Computed values

r²SCAN run on Mg2NbN3 in P21/c, neutral N vacancy, N-rich finished: defect formation energy = 3.28 eV
r²SCAN run on orthorhombic SnCd2O4, neutral Cd vacancy defect (VCd), cadmium-rich environment finished: defect formation energy = 5.49 eV
r²SCAN+rVV10 run on GaCd2AgSe2S2 in Fmm2, neutral Cd vacancy defect (VCd), cadmium-rich environment finished: defect formation energy = 3.37 eV
r²SCAN run on Ir2BaO6 in P-31m, neutral O vacancy defect (VO), oxygen-rich environment finished: defect formation energy = 2.90 eV
r²SCAN run on Ti6Na2O13 in C2/m, neutral O vacancy defect (VO), oxygen-rich environment finished: defect formation energy = 5.43 eV
r²SCAN+rVV10 run on Cd3SeS2 in Fdd2, neutral Cd vacancy defect (VCd), cadmium-rich environment finished: defect formation energy = 3.90 eV
r²SCAN+rVV10 run on Hg3TlSe2 in C2/m, neutral Se vacancy defect (VSe), selenium-rich environment finished: defect formation energy = 1.13 eV
r²SCAN+rVV10 run on chalcopyrite AlCuTe2, neutral Cu vacancy defect (VCu), copper-rich environment finished: defect formation energy = 0.20 eV
r²SCAN run on CsPrZnTe3 in Cmcm, neutral Zn vacancy, Zn-rich finished: defect formation energy = 2.22 eV
r²SCAN run on ZrHfN in Pmn2_1, neutral N vacancy defect (VN), nitrogen-rich environment finished: defect formation energy = 4.15 eV
r²SCAN run on CrScTeO6 in P321, neutral O vacancy defect (VO), oxygen-rich environment finished: defect formation energy = 3.58 eV
r²SCAN+rVV10 run on HgAg2GeTeS3 in Cm, neutral Ag vacancy defect (VAg), silver-rich environment finished: defect formation energy = 0.32 eV
r²SCANh run on BiTlSe2 in R-3m, neutral Se vacancy defect (VSe), selenium-rich environment finished: defect formation energy = 2.09 eV
r²SCAN run on Mn2BiO6 in P-31m, neutral O vacancy defect (VO), oxygen-rich environment finished: defect formation energy = 1.52 eV
r²SCAN+U run on MoSc3O6 in R-3, neutral Mo vacancy defect (VMo), molybdenum-rich environment finished: defect formation energy = 3.63 eV
r²SCAN run on TiHf2N3 in I4/mmm, neutral N vacancy defect (VN), nitrogen-rich environment finished: defect formation energy = 3.36 eV
r²SCANh run on AlZnSbTe in R3m, neutral Te vacancy defect (VTe), tellurium-rich environment finished: defect formation energy = 3.68 eV
r²SCAN run on Ta3Li2N5 in C2/m, neutral N vacancy defect (VN), nitrogen-rich environment finished: defect formation energy = 2.83 eV
r²SCAN+rVV10 run on Ag2ZnSnTe4 in I-4, neutral Zn vacancy, Zn-rich finished: defect formation energy = 1.56 eV
r²SCAN run on LaCa2GeN in P4/mmm, neutral N vacancy defect (VN), nitrogen-rich environment finished: defect formation energy = 3.82 eV
r²SCAN run on Sn2Pt3 in Cmcm, neutral Sn vacancy defect (VSn), tin-rich environment finished: defect formation energy = 2.37 eV
HSE run on rhombohedral LaGaO3 in R-3c, neutral O vacancy, O-rich finished: defect formation energy = 5.40 eV
r²SCAN run on TiTa5C6 in C2/m, neutral C vacancy, C-rich finished: defect formation energy = 0.67 eV
r²SCAN run on Nb3N2 in C2/m, neutral N vacancy, N-rich finished: defect formation energy = 1.97 eV
r²SCAN run on ZrNb3C4 in Cmmm, neutral C vacancy, C-rich finished: defect formation energy = 0.23 eV
r²SCAN+rVV10 run on 3R-In2ZnS4, neutral S vacancy defect (VS), sulfur-rich environment finished: defect formation energy = 1.74 eV
r²SCAN+rVV10 run on Mg3Sb2 in Ia-3, neutral Mg vacancy, Mg-rich finished: defect formation energy = 2.93 eV
r²SCAN run on Sn2Ti3O10 in Cmm2, neutral O vacancy defect (VO), oxygen-rich environment finished: defect formation energy = 4.16 eV
r²SCAN+rVV10 run on K2GeTe5 in I4/mcm, neutral Ge vacancy defect (VGe), germanium-rich environment finished: defect formation energy = 1.59 eV
r²SCAN run on GaHo3O6 in Cmc2_1, neutral O vacancy defect (VO), oxygen-rich environment finished: defect formation energy = 5.15 eV
r²SCAN+U run on double perovskite WMnBa2O6, neutral O vacancy defect (VO), oxygen-rich environment finished: defect formation energy = 5.83 eV
r²SCAN run on Cu8Ba8O19 in P1, neutral O vacancy defect (VO), oxygen-rich environment finished: defect formation energy = 0.84 eV